First-principles data

With DFT-r2SCAN, we obtain for an Al_Ga-V_O pair in beta-gallium sesquioxide (O site with 3 Ga neighbours at a mean 1.91 Å and Ga site with 6 O neighbours at a mean 2.00 Å, magnetic moment 0 μ_B at q = +2 and 1 μ_B at q = +1, metastable configuration at q = +2) (remark: one charge is never the lowest (negative U); the pair isn't bound at some charges; one vibration describes it poorly; the host also self-traps holes; such barriers missed their lab check, and real ones can be far lower) a classical capture barrier from the configuration-coordinate curves (hole capture at charge +1) of 0.07 eV.
Calculations on N_O in ordered Hf0.5Zr0.5O2 (Pc) (before capture: O site, 2 Hf + 2 Zr at d̄ = 2.19 Å, after capturing an electron: O site, 2 Hf + 2 Zr at d̄ = 2.19 Å, M = 0 μB (q = +5), 1 μB (q = +4), metastable at q = +4) with DFT-r2SCAN (remark: it has rearranged away from the named sites; one charge is never the lowest (negative U); an unsure charge correction; the carrier changes its orbital on the way; one vibration describes it poorly; a lower structure may be missing; the host also self-traps holes; such barriers missed their lab check, and real ones can be far lower) yield a classical capture barrier from the configuration-coordinate curves (hole capture at charge +4) of 0.85 eV.
With DFT-r2SCAN, we obtain for a N_O-N_O pair in monoclinic hafnium(IV) oxide (P21/c) (on O bonded to 3 Hf at 2.08 Å on average and O bonded to 3 Hf at 2.08 Å on average, magnetization 0 μB per cell at charge 0 and 1 μB per cell at charge -1, not the lowest-energy form at charge -1) (remark: it has rearranged away from the named sites; one charge is never the lowest (negative U); such barriers missed their lab check, and real ones can be far lower) a classical capture barrier from the configuration-coordinate curves (electron capture at charge 0) of 0.09 eV.
Calculations on an In_Ga-Zn_Ga pair in hexagonal gallium mononitride (M_tot = 1 μ_B at q = 0, M_tot = 0 μ_B at q = -1) with DFT-HSE06 (remark: such barriers missed their lab check, and real ones can be far lower) yield a classical capture barrier from the configuration-coordinate curves (electron capture at charge 0) of 1.70 eV.
Calculations on As on Si's site next to interstitial H in 4H-SiC (P63mc) (on the quasi-cubic site of Si, net spin 1 μB at charge +1 and 0 μB at charge 0, in a metastable form at charge 0) with DFT-r2SCAN (remark: one charge is never the lowest (negative U); such barriers missed their lab check, and real ones can be far lower) yield a classical capture barrier from the configuration-coordinate curves (electron capture at charge +1) of 0.64 eV, a Marcus capture barrier (electron capture at charge +1) of 0.46 eV, a classical capture barrier from the configuration-coordinate curves (hole capture at charge 0) of 0.09 eV and a Marcus capture barrier (hole capture at charge 0) of 0.07 eV.